Simulation summary

SiH[N(CH3)2]3 at a temperature of 100 °C | B3LYP-D3(BJ) | reaction energy ΔE on oxide: -0.83 eV
Ge(OMe)4, 200 °C | Our DFT code (PBE-D3) | reaction energy ΔE on oxide: -0.19 eV | log10 of the oxide selectivity: 0.23 | log₁₀(exposure to coat the hole/(Pa·s)): 5.93 | log10 of the fractional coverage of the slower surface: -0.08
B(OMe)2(N1CC1), 450 °C | PySCF (B3LYP, small basis) | reaction energy ΔE on oxide: -0.49 eV | log10 of the oxide selectivity: 2.94 | log₁₀(exposure to coat the hole/(Pa·s)): 6.18 | log10 of the fractional coverage of the slower surface: -2.45